Compound	Method	Nearest W neighbor distance at the minimum-energy binding site [Å]	Adatom z coordinate at its ground-state site, with the clean surface's topmost atom at z = 0 [Å]	net atomic charge from Bader analysis at the most stable site [e]	Magnitude of the adatom's Hirshfeld magnetic moment (spin only) at the lowest-energy site [μ_B]
a single Bi adatom on W(110)	r²SCAN+rVV10	2.81	2.27	-0.20	0.00